Calculated properties

According to DFT (PBEsol), diffusion of the pair of substitutional Cu and a vacancy on Al sites along the Σ3 (112)[1-10] symmetric tilt grain boundary in L12 Al3Sc (remark: not checked against measurements) has a segregation energy of the defect from the Al3Sc lattice interior (negative = trapped at the boundary) of -0.26 eV.